Compound; System; Method; Remark; Result
amorphous phase of In-Ga-Zn-O with 1:3:6 cation stoichiometry; "Zn atom (bonded to 5 O; to 4 O without the defect; 2.45 Å from the defect) at interstitial H (charge -1; as a hydroxyl; nearest metals Zn at 2.4 Å, Zn at 2.4 Å, Ga at 2.6 Å, In at 2.7 Å and Ga at 3.0 Å)"; LAK on r2SCAN geometries; "such values missed their lab check; a learned potential made the glass; metals trap two of the electrons, and in HSE06 such forms are almost never as stable as charge +1; includes a lasting rearrangement of the glass"; ⁶⁷Zn NMR quadrupolar coupling parameter C_Q 23.7 MHz
amorphous In-Zn oxide (In:Zn = 1:5); "Zn atom (bonded to 4 O; 2.66 Å from the defect) at an O vacancy holding one H (charge -1; as H on metal; the missing O was bonded to 2 In and 2 Zn; nearest metals Zn at 1.8 Å, In at 2.3 Å, In at 2.4 Å, Zn at 2.7 Å and Zn at 3.6 Å)"; HSE06 on r2SCAN geometries; "such values missed their lab check; a learned potential made the glass; it may ionize in a larger cell; metals trap two of the electrons, and in HSE06 such forms are almost never as stable as charge +1; the sign means little, as η is near 1"; ⁶⁷Zn NMR quadrupolar coupling parameter C_Q 28.3 MHz
amorphous In-Zn oxide (In:Zn = 1:2); "Zn atom (neighbours O at 1.92, 1.95 and 1.99 Å; H at 1.63 Å; nearest metal Zn at 2.80 Å; 1.63 Å from the defect) at an O vacancy holding one H (charge -1; as H on metal; the missing O was bonded to 4 Zn; nearest metals Zn at 1.8 Å, Zn at 1.8 Å, Zn at 2.0 Å, Zn at 2.1 Å and Zn at 2.9 Å)"; LAK on r2SCAN geometries; "such values missed their lab check; a learned potential made the glass; it may ionize in a larger cell; metals trap two of the electrons, and in HSE06 such forms are almost never as stable as charge +1; the sign means little, as η is near 1"; "⁶⁷Zn NMR quadrupolar coupling parameter C_Q -10.4 MHz; EFG tensor asymmetry 0.97"
amorphous Ga-Zn-O with Ga:Zn = 1:5; "Zn atom (bonded to 3 O; 3.60 Å from the defect) at an O vacancy (charge +2; the missing O was bonded to 1 Ga and 3 Zn; nearest metals Ga at 2.0 Å, Zn at 2.1 Å, Zn at 2.6 Å, Zn at 2.7 Å and Ga at 3.2 Å)"; r2SCAN; "such values missed their lab check; a learned potential made the glass"; "⁶⁷Zn NMR quadrupolar coupling parameter C_Q 48.4 MHz; EFG tensor asymmetry 0.22"
amorphous In-Zn-O with In:Zn = 1:3; "Zn atom (bonded to 4 O; 2.53 Å from the defect) at interstitial H (charge -1; as H on metal; nearest metals In at 1.8 Å, Zn at 2.5 Å, Zn at 2.6 Å, Zn at 2.7 Å and Zn at 3.2 Å)"; HSE06 on r2SCAN geometries; "such values missed their lab check; a learned potential made the glass; usually not the lowest form at this charge"; ⁶⁷Zn NMR quadrupolar coupling parameter C_Q -16.8 MHz
amorphous Ga-Zn-O with Ga:Zn = 1:1; "Zn atom (bonded to 4 O; to 5 O without the defect; 2.06 Å from the defect) at an O vacancy (charge +2; the missing O was bonded to 2 Ga and 1 Zn; nearest metals Zn at 2.1 Å, Ga at 2.1 Å, Ga at 2.5 Å, Ga at 3.1 Å and Ga at 3.7 Å)"; r2SCAN; "such values missed their lab check; a learned potential made the glass; includes a lasting rearrangement of the glass"; "⁶⁷Zn NMR quadrupolar coupling parameter C_Q 18.9 MHz; EFG tensor asymmetry 0.68"
am-InGaZnO4; "Zn atom (bonded to 3 O; 3.94 Å from the defect) at an O vacancy (charge +2; the missing O was bonded to 3 In; nearest metals In at 2.1 Å, In at 2.2 Å, In at 2.4 Å, Ga at 3.2 Å and In at 3.3 Å)"; LAK on r2SCAN geometries; "such values missed their lab check; a learned potential made the glass"; ⁶⁷Zn NMR quadrupolar coupling parameter C_Q 53.7 MHz
amorphous Ga-Zn-O with Ga:Zn = 1:2; Zn atom (bonded to 4 O at 1.93 to 1.99 Å) (the higher in coupling of 2 such), non-defective cell, melt-quench realization 6; HSE06 on r2SCAN geometries; "such values missed their lab check; a learned potential made the glass"; ⁶⁷Zn NMR quadrupolar coupling parameter C_Q 11.1 MHz
amorphous In-Ga-Zn oxide (In:Ga:Zn = 2:3:1); "Zn atom (bonded to 4 O; 3.23 Å from the defect) at an O vacancy with one H 2.6 Å away (charge -1; as H on metal; the missing O was bonded to 3 In; the metals nearest to the vacant site are In at 1.5 Å, In at 2.0 Å, In at 2.3 Å, Ga at 3.1 Å and Zn at 3.2 Å)"; r2SCAN; "such values missed their lab check; a learned potential made the glass; metals trap two of the electrons, and in HSE06 such forms are almost never as stable as charge +1"; "⁶⁷Zn NMR quadrupolar coupling parameter C_Q 26.6 MHz; EFG tensor asymmetry 0.75"
amorphous Ga-Zn oxide (Ga:Zn = 5:1); Zn atom (bonded to 3 O at 1.88 to 1.92 Å), defect-free, quenched sample 4; HSE06 on r2SCAN geometries; "such values missed their lab check; a learned potential made the glass"; ⁶⁷Zn NMR quadrupolar coupling parameter C_Q 49.7 MHz
amorphous phase of In-Ga-Zn-O with 1:4:1 cation stoichiometry; "Zn atom (bonded to 4 O; 3.22 Å from the defect) at interstitial H (charge -1; as a hydroxyl; nearest metals Zn at 2.7 Å, In at 2.7 Å, In at 3.1 Å, Zn at 3.2 Å and Ga at 3.3 Å)"; r2SCAN; "such values missed their lab check; a learned potential made the glass; metals trap two of the electrons, and in HSE06 such forms are almost never as stable as charge +1"; "⁶⁷Zn NMR quadrupolar coupling parameter C_Q 17.3 MHz; EFG tensor asymmetry 0.73"
amorphous In-Ga-Zn oxide (In:Ga:Zn = 1:1:2); Zn atom (bonded to 4 O at 1.90 to 2.03 Å) (the higher in coupling of 2 such), defect-free, quenched sample 8; HSE06 on r2SCAN geometries; "such values missed their lab check; a learned potential made the glass"; ⁶⁷Zn NMR quadrupolar coupling parameter C_Q -18.5 MHz
amorphous phase of In-Ga-Zn-O with 2:1:3 cation stoichiometry; "Zn atom (bonded to 5 O; to 4 O without the defect; 2.65 Å from the defect) at interstitial H (charge -1; as a hydroxyl; nearest metals In at 2.3 Å, In at 2.5 Å, Zn at 2.5 Å, Zn at 2.6 Å and Zn at 2.7 Å)"; HSE06 on r2SCAN geometries; "such values missed their lab check; a learned potential made the glass; metals trap two of the electrons, and in HSE06 such forms are almost never as stable as charge +1"; ⁶⁷Zn NMR quadrupolar coupling parameter C_Q 14.7 MHz
amorphous phase of In-Ga-Zn-O with 4:1:1 cation stoichiometry; "Zn atom (bonded to 4 O; 3.58 Å from the defect) at an O vacancy holding one H (charge +1; as H on metal; the missing O was bonded to 2 In, 1 Ga and 1 Zn; nearest metals Ga at 1.6 Å, Zn at 2.1 Å, In at 2.4 Å, In at 2.5 Å and Ga at 3.2 Å)"; LAK on r2SCAN geometries; "such values missed their lab check; a learned potential made the glass"; ⁶⁷Zn NMR quadrupolar coupling parameter C_Q -14.6 MHz
amorphous In-Ga-Zn oxide (In:Ga:Zn = 2:1:2); "Zn atom (bonded to 4 O; 3.24 Å from the defect) at interstitial H (charge -1; as H on metal; nearest metals Zn at 1.7 Å, Ga at 2.0 Å, Zn at 2.0 Å, Ga at 3.1 Å and Zn at 3.2 Å)"; r2SCAN; "such values missed their lab check; a learned potential made the glass; usually not the lowest form at this charge"; "⁶⁷Zn NMR quadrupolar coupling parameter C_Q -18.3 MHz; EFG tensor asymmetry 0.79"
amorphous Ga-Zn-O with Ga:Zn = 2:1; "Zn atom (bonded to 4 O; 3.51 Å from the defect) at an O vacancy (charge +2; the missing O was bonded to 2 Ga and 1 Zn; nearest metals Ga at 2.3 Å, Zn at 2.3 Å, Ga at 2.4 Å, Ga at 3.1 Å and Ga at 3.4 Å)"; r2SCAN; "such values missed their lab check; a learned potential made the glass"; "⁶⁷Zn NMR quadrupolar coupling parameter C_Q 12.9 MHz; EFG tensor asymmetry 0.62"